Computed values

## Sc4AgAl3 (I4/mmm)
r2SCAN results
net magnetic moment: 0.0 μB/atom

## InNbF6 (R-3m)
r2SCAN results
calculated least direct gap: 3.13 eV

## Hf2InP (R3m)
r2SCAN results
unscreened plasma energy of free electrons: 3.70 eV
least unscreened plasma energy over polarisations: 3.19 eV
lowest plasmon: 17.72 eV
sunlight absorbed by an opaque piece: 48 %
daylight through a 10 nm film: 24 %
width of hyperbolic range: 0.00 eV

## Pd5AuBi2 (Pmma)
r2SCAN results
interband ε2 (3 eV): 14
interband ε2 (5 eV): 6.7

## Ba2RhO4 (I4/mmm)
r2SCAN results
mean field temperature: 482 K
Curie Weiss temperature: 482 K
magnon bandwidth: 625 meV

## gasparite-(La) (lanthanum arsenate)
GW (G0W0@r²SCAN) results
calculated band gap: 7.3 eV

## Rb2SrTa2O7 (I4/mmm)
r2SCAN results
hole mass (in the ab plane): 2.5 m_e

## KPb2CrBr8 (P2/m)
r²SCAN+U+rVV10 results
nearest neighbours (Cr–Br): 2.53 Å
nearest neighbours (Pb–Br): 2.93 Å
nearest neighbours (K–Br): 3.11 Å